Relaxed structures from a DFT study of an N vacancy near the interface of Al2SiO5 on GaN(0001)

They can include metastable forms and reference structures, such as a clean host or a free molecule. Learned potentials proposed many of the starting structures, and made any amorphous part.

A periodic cell (Al30Ga75H4N74O76Si15, charge -3), relaxed in r2SCAN:
274
Lattice="11.4785 0 0 -0.4415 11.47 0 0.5053 -0.5656 23.5528" pbc="T T T"
N 0.465 1.665 0.029
N 10.274 7.841 0.034
N 7.233 8.602 0.023
N 0.991 10.131 0.006
N 9.374 10.868 0.047
N 2.695 3.967 0.062
N 8.072 5.55 0.063
Ga 8.459 0.72 0.513
Ga 5.388 1.497 0.484
Ga 3.64 7.535 0.545
Ga 7.569 3.734 0.561
Ga 4.505 4.518 0.584
Ga 1.415 5.289 0.633
Ga 9.874 5.999 0.609
Ga 6.694 6.824 0.63
Ga 0.581 8.321 0.632
Ga 5.843 9.828 0.566
Ga 2.818 10.556 0.572
Ga 2.241 2.193 0.672
Ga 10.691 2.999 0.658
Ga 8.932 9.08 0.714
Ga -0.338 11.38 0.693
N 5.412 1.451 2.437
N 8.476 0.685 2.474
N 7.601 3.74 2.51
N 4.508 4.503 2.541
N 3.615 7.564 2.512
N 0.558 8.307 2.542
N 5.842 9.882 2.509
N 2.753 10.621 2.504
N 2.283 2.196 2.575
N 10.693 2.976 2.589
N 1.428 5.284 2.569
N 9.825 6.027 2.553
N 6.718 6.811 2.573
N 8.941 9.098 2.618
N -0.356 11.385 2.59
Ga 6.714 0.186 3.174
Ga 3.649 0.93 3.169
Ga 8.914 2.463 3.19
Ga 5.83 3.228 3.17
Ga 2.752 3.983 3.214
Ga 11.146 4.763 3.231
Ga 8.044 5.527 3.194
Ga 4.938 6.297 3.195
Ga 1.888 7.056 3.231
Ga 10.27 7.812 3.224
Ga 7.147 8.6 3.221
Ga 4.063 9.356 3.199
Ga 0.993 10.105 3.196
Ga 9.359 10.892 3.236
Ga 0.538 1.688 3.258
N 6.731 0.184 5.114
N 3.663 0.978 5.063
N 8.938 2.459 5.136
N 5.848 3.252 5.109
N 8.047 5.525 5.138
N 4.937 6.308 5.14
N 10.241 7.806 5.148
N 4.054 9.376 5.122
N 0.926 10.08 5.077
N 0.557 1.677 5.189
N 2.748 3.98 5.16
N 11.152 4.749 5.167
N 1.88 7.047 5.155
N 7.148 8.6 5.156
N 9.364 10.885 5.167
Ga 0.124 -0.128 5.841
Ga 8.486 0.676 5.812
Ga 5.393 1.458 5.772
Ga 2.351 2.166 5.838
Ga 10.715 2.954 5.807
Ga 7.607 3.734 5.779
Ga 4.514 4.519 5.785
Ga 1.45 5.269 5.817
Ga 9.821 6.028 5.793
Ga 6.704 6.809 5.781
Ga 3.633 7.626 5.832
Ga 0.545 8.324 5.789
Ga 8.921 9.094 5.807
Ga 5.789 9.876 5.821
Ga 2.687 10.68 5.974
N 5.491 1.528 7.691
N 7.642 3.741 7.726
N 4.517 4.539 7.734
N 9.833 6.004 7.731
N 6.71 6.798 7.727
N 0.51 8.219 7.705
N 5.825 9.871 7.75
N 11.631 -0.165 7.801
N 8.543 0.669 7.756
N 2.387 2.11 7.801
N 10.747 2.939 7.754
N 1.473 5.238 7.76
N 3.641 7.652 7.768
N 8.935 9.078 7.757
Ga 6.726 0.187 8.334
Ga 8.057 5.536 8.313
Ga 1.281 10.008 8.26
Ga 3.804 0.635 8.352
Ga 0.597 1.617 8.402
Ga 8.967 2.457 8.371
Ga 5.848 3.268 8.356
Ga 2.784 3.933 8.39
Ga 11.18 4.737 8.356
Ga 4.92 6.344 8.395
Ga 1.904 7.071 8.393
Ga 10.274 7.805 8.37
Ga 7.132 8.603 8.358
Ga 9.414 10.844 8.437
Ga 3.831 9.601 8.572
N 8.083 5.555 10.247
N 6.722 0.233 10.272
N 8.958 2.492 10.342
N 5.832 3.269 10.315
N 11.175 4.751 10.32
N 10.329 7.817 10.326
N 7.161 8.574 10.307
N 0.512 1.681 10.384
N 2.747 3.991 10.368
N 4.945 6.258 10.362
N 1.906 7.054 10.351
N 9.323 10.859 10.431
N 3.649 0.923 10.459
N 4.089 9.282 10.553
Ga 7.61 3.796 10.844
Ga 9.846 6.046 10.847
N 0.977 10.184 10.809
Ga 5.399 1.463 10.934
Ga 2.306 2.18 10.895
Ga 1.449 5.295 10.944
Ga 6.719 6.791 10.873
Ga 5.852 9.888 10.907
Ga 8.444 0.709 10.959
Ga 10.715 2.993 10.964
Ga 4.506 4.503 11.017
Ga 0.616 8.352 10.983
Ga 8.925 9.022 11.012
Ga 11.506 -0.082 11.105
Ga 3.66 7.517 11.15
Ga 2.816 10.608 11.203
H 9 8.664 12.507
O 6.108 10.38 12.611
O 7.576 3.856 12.704
O 9.796 5.695 12.715
O 6.844 6.434 12.675
O 8.342 1.118 12.845
O 5.456 1.836 12.826
O 2.221 2.114 12.798
O 1.026 8.092 12.85
O 11.081 3.17 12.907
O 4.167 4.181 12.906
O 1.203 5.432 12.872
O 3.606 7.024 12.942
O 11.052 0.416 12.965
O 3.413 10.58 12.993
Al 7.104 2.289 13.403
Al 0.599 1.798 13.533
Al 11.149 4.845 13.47
Al 8.186 5.454 13.49
Al 3.865 2.275 13.598
Al 2.123 6.695 13.771
Al 9.493 0.234 13.904
Si 6.468 10.109 14.109
O 8.158 10.13 14.069
Si 0.594 8.832 14.228
Al 6.349 7.08 14.263
Si 4.267 4.822 14.418
Si 2.889 10.878 14.448
O 10.531 8.9 14.506
O 1.368 10.23 14.465
O 8.128 7.073 14.618
O 5.941 8.683 14.639
O 3.436 0.993 14.777
Al 8.859 8.659 14.842
O 8.699 4.522 14.902
O 5.548 5.649 14.852
O 7.116 2.416 15.083
O 4.114 3.305 15.126
O 2.93 5.526 15.106
O 6.47 -0.262 15.182
O 0.751 1.715 15.217
O 1.18 7.57 15.169
O 11.175 5.264 15.262
O 9.693 0.773 15.503
O 3.555 10.329 15.905
Si 9.744 4.78 16.02
O 8.66 9.218 16.443
Al 0.102 6.759 16.453
Al 1.04 0.808 16.59
Si 6.65 2.447 16.566
Al 5.612 -0.361 16.669
Al 3.605 2.36 16.657
O 5.29 1.523 16.836
O 10.084 3.381 16.838
O 1.743 3.513 16.912
Al 2.767 5.025 16.931
O 0.749 10.563 16.895
Al 9.467 1.423 17.027
O 9.694 6.124 16.968
O 6.578 3.896 17.221
O 2.654 0.984 17.355
O 1.458 6.158 17.439
Al 2.655 10.66 17.449
O 7.739 1.603 17.523
O 11.165 8.124 17.476
Al 11.703 3.245 17.665
O 3.968 3.851 17.73
O 3.888 6.615 17.684
O 6.712 6.784 17.737
Si 8.148 9.702 17.838
O 6.531 10.125 17.76
O 11.291 1.398 17.887
Si 0.388 9.42 18.004
Al 8.43 6.738 18.233
O 2.027 9.062 18.227
O 9.343 -0.276 18.255
O 4.217 10.831 18.258
Al 2.407 7.314 18.447
Si 5.316 6.89 18.515
Al 5.512 4.057 18.582
O 8.43 8.446 18.838
O 11.311 4.099 19.128
Al 5.451 10.056 19.223
O 11.227 10.211 19.222
Al 10.73 0.166 19.251
O 8.824 5.302 19.268
O 4.965 8.301 19.265
Al 7.535 1.73 19.379
O 9.166 2.534 19.371
O 5.363 5.568 19.533
O 6.191 2.811 19.628
Si 9.758 4.071 19.634
O 7.089 0.085 19.97
O 2.058 6.957 20.054
O 10.673 0.905 20.902
O 5.36 10.012 21.075
O 1.738 -0.38 21.27
O 7.684 1.999 21.316
O 1.419 2.561 21.276
O 10.118 3.782 21.26
O 2.322 4.721 21.282
O 9.381 7.307 21.268
O 6.359 7.487 21.317
O 2.933 9.05 21.328
O 8.045 9.849 21.321
O 4.61 2.629 21.395
O 0.234 5.996 21.431
O 0.239 8.627 21.419
Si 6.245 2.943 21.507
O 6.712 4.483 21.473
Al 5.676 5.87 21.505
Si 2.44 6.345 21.488
O 4.062 6.675 21.474
Al 4.608 8.432 21.521
Si 6.761 10.796 21.477
Al 9.44 2.131 21.571
Al 0.455 4.224 21.563
Al 0.834 0.987 21.74
Al 7.928 8.134 21.686
Al 3.047 3.205 21.779
Si 10.864 7.302 21.835
Si 1.518 9.583 21.793
H 4.048 0.366 22.525
H 8.53 4.996 22.596
H 9.867 10.228 22.582
N 7.184 -0.338 23.232
N 2.314 6.515 23.336
N 9.466 1.93 23.44
N 6.316 2.697 23.391
N 4.094 0.362 23.545
N 11.691 4.161 23.494
N 5.475 5.715 23.507
N 4.63 8.731 23.466

A periodic cell (Al30Ga75H4N74O76Si15, charge -2, net moment 1 μB), relaxed in r2SCAN:
274
Lattice="11.4785 0 0 -0.4415 11.47 0 0.5053 -0.5656 23.5528" pbc="T T T"
N 3.582 0.923 0.004
N 0.463 1.665 0.036
N 10.27 7.839 0.039
N 7.228 8.601 0.029
N 0.985 10.129 0.013
N 9.368 10.868 0.05
N 2.691 3.962 0.073
N 8.067 5.548 0.069
Ga 8.452 0.722 0.505
Ga 5.378 1.494 0.494
Ga 3.634 7.533 0.544
Ga 7.564 3.731 0.558
Ga 4.501 4.516 0.589
Ga 1.413 5.288 0.635
Ga 9.869 5.998 0.609
Ga 6.688 6.822 0.629
Ga 0.577 8.318 0.633
Ga 5.838 9.828 0.565
Ga 2.812 10.553 0.575
Ga 2.239 2.189 0.682
Ga 10.684 2.999 0.653
Ga 8.928 9.078 0.712
Ga -0.345 11.38 0.691
N 8.464 0.687 2.471
N 5.393 1.445 2.458
N 7.592 3.736 2.514
N 3.611 7.561 2.52
N 0.553 8.303 2.547
N 5.836 9.88 2.515
N 2.744 10.613 2.515
N 2.285 2.187 2.593
N 10.687 2.976 2.589
N 4.502 4.5 2.551
N 1.426 5.282 2.578
N 9.819 6.026 2.557
N 6.713 6.806 2.577
N 8.938 9.094 2.619
N -0.366 11.385 2.592
Ga 6.707 0.186 3.172
Ga 3.637 0.912 3.194
Ga 8.908 2.463 3.184
Ga 5.824 3.224 3.173
Ga 2.747 3.98 3.216
Ga 11.141 4.762 3.226
Ga 8.038 5.523 3.191
Ga 4.933 6.294 3.194
Ga 1.884 7.054 3.233
Ga 10.265 7.808 3.223
Ga 7.145 8.595 3.212
Ga 4.059 9.35 3.192
Ga 0.979 10.101 3.183
Ga 9.345 10.892 3.222
Ga 0.53 1.69 3.253
N 6.72 0.187 5.118
N 3.636 0.924 5.116
N 8.932 2.462 5.133
N 5.834 3.236 5.12
N 8.041 5.521 5.14
N 4.932 6.305 5.146
N 4.05 9.373 5.129
N 0.901 10.08 5.071
N 0.549 1.683 5.188
N 2.745 3.967 5.168
N 11.15 4.753 5.165
N 1.877 7.049 5.167
N 10.242 7.806 5.155
N 7.146 8.595 5.151
N 9.345 10.885 5.155
Ga 11.569 -0.113 5.815
Ga 8.478 0.684 5.802
Ga 5.377 1.446 5.785
Ga 2.34 2.159 5.848
Ga 10.706 2.962 5.8
Ga 7.598 3.731 5.776
Ga 4.51 4.516 5.786
Ga 1.447 5.264 5.812
Ga 9.816 6.026 5.788
Ga 6.702 6.806 5.777
Ga 3.635 7.62 5.831
Ga 0.54 8.323 5.794
Ga 8.918 9.094 5.798
Ga 5.801 9.875 5.8
Ga 2.641 10.613 5.933
N 8.534 0.689 7.747
N 5.454 1.51 7.712
N 10.746 2.96 7.748
N 7.633 3.742 7.724
N 4.514 4.549 7.736
N 9.842 6.022 7.727
N 6.712 6.801 7.725
N 0.546 8.282 7.73
N 8.948 9.082 7.749
N 5.883 9.879 7.734
N 11.573 -0.121 7.773
N 2.396 2.084 7.815
N 1.481 5.25 7.758
N 3.651 7.702 7.775
Ga 1.19 10.12 8.219
Ga 6.741 0.207 8.337
Ga 8.062 5.538 8.311
Ga 0.583 1.641 8.396
Ga 8.97 2.471 8.37
Ga 5.839 3.269 8.36
Ga 2.787 3.933 8.393
Ga 11.183 4.753 8.357
Ga 4.924 6.354 8.4
Ga 1.918 7.082 8.392
Ga 10.29 7.819 8.369
Ga 7.163 8.591 8.36
Ga 9.385 10.856 8.429
Ga 3.806 0.635 8.462
Ga 4.014 9.619 8.52
N 8.089 5.557 10.243
N 6.734 0.237 10.272
N 8.965 2.497 10.337
N 5.835 3.272 10.316
N 11.181 4.756 10.316
N 1.915 7.057 10.339
N 10.333 7.818 10.317
N 7.168 8.575 10.308
N 0.518 1.686 10.373
N 2.753 3.996 10.366
N 4.95 6.262 10.36
N 9.33 10.86 10.419
N 3.66 0.927 10.482
N 4.102 9.286 10.493
N 1.003 10.181 10.624
Ga 7.615 3.8 10.845
Ga 9.85 6.048 10.85
Ga 2.306 2.192 10.898
Ga 1.453 5.301 10.945
Ga 6.726 6.789 10.877
Ga 5.866 9.892 10.913
Ga 8.459 0.716 10.96
Ga 5.421 1.47 10.952
Ga 10.72 2.999 10.966
Ga 4.511 4.507 11.026
Ga 0.619 8.351 10.953
Ga 8.934 9.023 11.01
Ga 11.522 -0.084 11.067
Ga 3.665 7.524 11.136
Ga 2.829 10.593 11.176
H 9.016 8.661 12.499
O 6.071 10.399 12.614
O 7.585 3.85 12.702
O 9.799 5.693 12.711
O 6.841 6.423 12.674
O 8.36 1.113 12.841
O 5.47 1.835 12.828
O 2.225 2.12 12.784
O 1.008 8.134 12.809
O 11.079 0.395 12.936
O 11.089 3.167 12.898
O 4.169 4.174 12.91
O 1.199 5.446 12.864
O 3.599 7.042 12.922
O 3.37 10.467 12.962
Al 7.122 2.284 13.41
Al 0.609 1.793 13.524
Al 11.15 4.843 13.474
Al 8.191 5.45 13.493
Al 3.869 2.261 13.601
Al 2.133 6.693 13.768
Al 9.511 0.213 13.891
O 8.153 10.12 14.044
Si 6.463 10.107 14.105
Si 0.575 8.831 14.208
Al 6.345 7.067 14.265
Si 4.267 4.801 14.429
Si 2.882 10.833 14.42
O 10.513 8.891 14.494
O 1.343 10.227 14.463
O 8.123 7.061 14.616
O 5.941 8.675 14.62
O 3.453 0.94 14.706
Al 8.846 8.651 14.843
O 8.716 4.51 14.893
O 5.549 5.632 14.852
O 7.126 2.41 15.088
O 4.097 3.285 15.132
O 2.934 5.526 15.103
O 1.169 7.561 15.131
O 6.476 -0.268 15.183
O 0.766 1.731 15.206
O 11.182 5.258 15.262
O 9.716 0.759 15.487
O 3.551 10.306 15.887
Si 9.75 4.772 16.022
Al 0.098 6.761 16.441
O 8.638 9.224 16.433
Al 1.046 0.816 16.577
Si 6.658 2.447 16.571
Al 5.604 -0.36 16.663
Al 3.607 2.395 16.705
O 5.291 1.53 16.837
O 10.09 3.375 16.84
O 1.759 3.519 16.938
Al 2.773 5.046 16.943
O 0.752 10.574 16.893
Al 9.474 1.402 17.015
O 9.694 6.121 16.964
O 6.591 3.898 17.221
O 2.666 0.989 17.327
O 1.457 6.175 17.43
O 11.158 8.139 17.443
Al 2.65 10.657 17.429
O 7.75 1.605 17.525
Al 11.707 3.246 17.674
O 3.985 3.878 17.741
O 3.886 6.619 17.686
O 6.709 6.788 17.735
Si 8.142 9.704 17.835
O 6.526 10.129 17.763
O 11.296 1.397 17.883
Si 0.384 9.424 17.993
O 9.348 -0.276 18.244
Al 8.429 6.739 18.229
O 2.022 9.064 18.218
O 4.209 10.83 18.245
Al 2.406 7.323 18.449
Si 5.315 6.899 18.518
Al 5.534 4.073 18.588
O 8.433 8.448 18.832
O 11.309 4.102 19.134
Al 10.732 0.163 19.249
Al 5.442 10.063 19.222
O 11.225 10.206 19.218
O 8.82 5.304 19.268
O 4.96 8.306 19.269
Al 7.533 1.729 19.382
O 9.162 2.537 19.402
O 5.369 5.58 19.54
O 6.19 2.814 19.631
Si 9.756 4.078 19.642
O 7.085 0.084 19.97
O 2.058 6.955 20.053
O 10.672 0.904 20.902
O 5.35 10.017 21.078
O 1.734 -0.379 21.277
O 7.672 1.989 21.327
O 1.415 2.562 21.285
O 10.118 3.794 21.27
O 2.323 4.719 21.291
O 9.377 7.303 21.274
O 6.352 7.489 21.326
O 2.926 9.046 21.337
O 8.036 9.85 21.329
O 4.606 2.617 21.402
O 0.248 6.003 21.442
O 0.231 8.63 21.425
Si 6.238 2.937 21.512
O 6.701 4.478 21.484
Al 5.669 5.87 21.506
Si 2.43 6.344 21.49
O 4.055 6.675 21.483
Al 4.603 8.432 21.522
Si 6.752 10.798 21.479
Al 9.434 2.135 21.556
Al 0.455 4.225 21.567
Al 0.829 0.987 21.744
Al 7.923 8.134 21.688
Al 3.045 3.201 21.786
Si 10.861 7.303 21.839
Si 1.513 9.583 21.797
H 4.042 0.364 22.537
H 8.527 4.994 22.602
H 9.861 10.226 22.584
N 7.174 -0.34 23.241
N 2.311 6.513 23.346
N 9.462 1.931 23.435
N 6.309 2.693 23.405
N 11.688 4.163 23.501
N 5.469 5.713 23.515
N 4.624 8.731 23.473

A periodic cell (Al30Ga75H4N74O76Si15, charge -1), relaxed in r2SCAN:
274
Lattice="11.4785 0 0 -0.4415 11.47 0 0.5053 -0.5656 23.5528" pbc="T T T"
N 3.567 0.916 0.022
N 0.453 1.663 0.047
N 10.256 7.835 0.047
N 7.21 8.597 0.043
N 0.971 10.125 0.024
N 2.678 3.954 0.084
N 8.05 5.544 0.077
N 9.352 10.865 0.056
Ga 8.435 0.72 0.502
Ga 5.359 1.487 0.512
Ga 3.619 7.53 0.549
Ga 10.669 2.998 0.647
Ga 7.549 3.724 0.559
Ga 4.486 4.511 0.596
Ga 1.4 5.285 0.634
Ga 9.854 5.993 0.607
Ga 6.671 6.817 0.634
Ga 0.563 8.311 0.633
Ga 5.82 9.823 0.575
Ga 2.796 10.547 0.584
Ga 2.229 2.182 0.695
Ga 8.913 9.074 0.715
Ga -0.361 11.377 0.69
N 8.442 0.686 2.474
N 5.363 1.437 2.488
N 7.573 3.73 2.52
N 3.599 7.564 2.538
N 5.812 9.876 2.535
N 2.722 10.606 2.534
N 2.28 2.177 2.616
N 10.672 2.974 2.589
N 4.489 4.497 2.563
N 1.415 5.278 2.583
N 9.802 6.022 2.56
N 6.698 6.802 2.585
N 0.535 8.295 2.552
N 8.92 9.091 2.625
N 11.092 11.386 2.595
Ga 6.689 0.184 3.178
Ga 3.614 0.893 3.228
Ga 0.513 1.692 3.248
Ga 8.893 2.462 3.179
Ga 5.808 3.22 3.179
Ga 2.735 3.977 3.218
Ga 11.127 4.76 3.219
Ga 8.022 5.517 3.188
Ga 4.92 6.29 3.196
Ga 1.87 7.05 3.234
Ga 10.247 7.802 3.218
Ga 7.128 8.589 3.209
Ga 4.037 9.349 3.21
Ga 0.949 10.095 3.169
Ga 9.322 10.892 3.212
N 6.701 0.188 5.129
N 8.918 2.465 5.132
N 5.812 3.224 5.132
N 8.025 5.518 5.142
N 0.85 10.074 5.061
N 9.317 10.888 5.147
N 3.601 0.872 5.186
N 0.535 1.69 5.188
N 2.737 3.959 5.175
N 11.14 4.755 5.161
N 4.92 6.305 5.154
N 1.866 7.049 5.174
N 10.223 7.803 5.156
N 7.125 8.595 5.153
N 4.012 9.389 5.174
Ga 11.528 -0.096 5.791
Ga 8.461 0.692 5.796
Ga 5.361 1.439 5.799
Ga 10.691 2.971 5.792
Ga 7.583 3.729 5.775
Ga 4.5 4.516 5.791
Ga 1.436 5.259 5.806
Ga 9.8 6.021 5.779
Ga 6.692 6.804 5.779
Ga 3.626 7.611 5.837
Ga 0.517 8.31 5.785
Ga 8.9 9.095 5.786
Ga 5.795 9.878 5.8
Ga 2.321 2.163 5.859
Ga 2.553 10.567 5.914
N 8.534 0.705 7.742
N 5.442 1.5 7.731
N 10.743 2.981 7.74
N 7.627 3.746 7.726
N 4.516 4.554 7.742
N 9.845 6.034 7.719
N 6.715 6.809 7.729
N 0.566 8.318 7.733
N 8.951 9.093 7.736
N 5.908 9.892 7.737
N 11.547 -0.083 7.752
N 2.398 2.095 7.827
N 1.482 5.261 7.752
N 3.664 7.714 7.783
Ga 1.123 10.173 8.149
Ga 6.76 0.221 8.347
Ga 8.065 5.544 8.312
Ga 10.292 7.829 8.349
Ga 0.577 1.676 8.386
Ga 8.973 2.486 8.369
Ga 5.839 3.274 8.369
Ga 2.79 3.951 8.399
Ga 11.184 4.768 8.356
Ga 4.934 6.355 8.411
Ga 1.929 7.082 8.381
Ga 7.179 8.59 8.366
Ga 9.372 10.865 8.416
Ga 3.814 0.681 8.517
Ga 4.105 9.596 8.519
N 8.103 5.566 10.241
N 6.758 0.242 10.278
N 8.983 2.506 10.333
N 5.849 3.281 10.322
N 11.195 4.769 10.311
N 1.932 7.067 10.319
N 10.341 7.828 10.284
N 7.184 8.584 10.316
N 0.54 1.708 10.357
N 2.767 4.017 10.371
N 4.962 6.273 10.369
N 1.066 10.202 10.367
N 9.354 10.864 10.401
N 3.687 0.949 10.495
N 4.129 9.293 10.474
Ga 7.632 3.809 10.85
Ga 9.865 6.062 10.848
Ga 2.324 2.218 10.9
Ga 1.461 5.322 10.947
Ga 6.741 6.794 10.886
Ga 0.63 8.379 10.867
Ga 5.893 9.901 10.931
Ga 11.56 -0.072 10.989
Ga 8.489 0.726 10.959
Ga 5.457 1.482 10.97
Ga 10.734 3.014 10.968
Ga 4.527 4.518 11.04
Ga 8.957 9.027 11.004
Ga 3.668 7.534 11.134
Ga 2.858 10.601 11.137
H 9.074 8.662 12.486
O 6.04 10.425 12.63
O 7.611 3.844 12.703
O 9.814 5.694 12.701
O 6.852 6.411 12.676
O 0.94 8.276 12.698
O 8.403 1.106 12.835
O 5.508 1.836 12.835
O 2.255 2.123 12.776
O 11.136 0.368 12.887
O 11.119 3.168 12.888
O 4.192 4.175 12.921
O 1.203 5.477 12.861
O 3.589 7.075 12.918
O 3.322 10.446 12.925
Al 7.166 2.277 13.419
Al 0.638 1.785 13.51
Al 11.16 4.846 13.478
Al 8.212 5.446 13.497
Al 3.898 2.243 13.6
Al 2.193 6.627 13.814
Al 9.557 0.186 13.867
O 8.173 10.105 14.006
Si 6.485 10.105 14.105
Si 0.572 8.842 14.153
Al 6.368 7.059 14.272
Si 2.885 10.811 14.407
Si 4.311 4.768 14.452
O 10.523 8.883 14.516
O 1.349 10.219 14.483
O 8.144 7.05 14.611
O 5.961 8.669 14.604
O 3.487 0.915 14.68
Al 8.857 8.643 14.841
O 8.75 4.5 14.886
O 5.578 5.621 14.863
O 1.179 7.544 15.039
O 7.171 2.399 15.096
O 4.137 3.253 15.137
O 2.968 5.492 15.113
O 6.519 -0.278 15.197
O 0.797 1.734 15.188
O 11.194 5.265 15.26
O 9.755 0.744 15.461
O 3.572 10.292 15.87
Si 9.766 4.772 16.031
Al 0.109 6.779 16.4
O 8.606 9.232 16.414
Al 1.081 0.863 16.587
Si 6.703 2.438 16.58
Al 5.628 -0.383 16.665
Al 3.685 2.377 16.718
O 5.34 1.514 16.842
O 10.097 3.383 16.863
O 0.777 10.617 16.907
Al 9.5 1.355 17.002
O 1.729 3.539 16.983
Al 2.765 5.034 16.969
O 9.697 6.124 16.965
O 6.611 3.89 17.227
O 2.709 1.005 17.316
O 1.463 6.204 17.4
O 11.167 8.174 17.368
Al 2.663 10.658 17.411
O 7.793 1.605 17.538
Al 11.69 3.262 17.728
O 4.002 3.869 17.734
O 3.888 6.605 17.692
O 6.706 6.787 17.735
Si 8.144 9.697 17.831
O 6.529 10.123 17.772
O 11.301 1.402 17.893
Si 0.394 9.437 17.968
O 9.366 -0.285 18.229
Al 8.428 6.736 18.225
O 2.028 9.065 18.198
O 4.215 10.822 18.237
Al 2.411 7.331 18.443
Si 5.314 6.894 18.523
Al 5.551 4.071 18.592
O 8.449 8.443 18.822
O 11.297 4.108 19.196
Al 5.439 10.059 19.228
O 11.229 10.186 19.211
Al 10.743 0.147 19.255
O 8.803 5.31 19.276
O 4.955 8.301 19.273
Al 7.528 1.719 19.394
O 9.145 2.545 19.465
O 5.373 5.575 19.545
O 6.181 2.802 19.635
Si 9.733 4.092 19.681
O 7.085 0.068 19.97
O 2.051 6.947 20.041
O 10.664 0.896 20.904
O 5.335 10.015 21.086
O 1.724 -0.381 21.287
O 7.642 1.962 21.35
O 1.4 2.558 21.292
O 10.09 3.814 21.308
O 2.313 4.714 21.296
O 9.364 7.292 21.288
O 6.338 7.482 21.338
O 2.909 9.035 21.346
O 8.021 9.842 21.345
O 4.589 2.595 21.411
O 0.213 8.634 21.436
Al 9.414 2.136 21.545
Si 6.218 2.919 21.524
O 6.676 4.462 21.499
Al 5.652 5.862 21.51
O 0.259 6.013 21.456
Si 2.409 6.341 21.486
O 4.038 6.67 21.488
Al 4.589 8.427 21.529
Si 6.739 10.794 21.488
Al 0.442 4.224 21.558
Al 7.909 8.125 21.7
Al 0.816 0.985 21.752
Al 3.031 3.194 21.793
Si 10.85 7.304 21.846
Si 1.5 9.581 21.804
H 4.029 0.36 22.554
H 8.512 4.989 22.611
H 9.845 10.222 22.591
N 7.156 -0.348 23.257
N 9.447 1.927 23.434
N 6.291 2.683 23.424
N 2.3 6.509 23.355
N 11.677 4.162 23.504
N 5.452 5.708 23.527
N 4.608 8.728 23.486
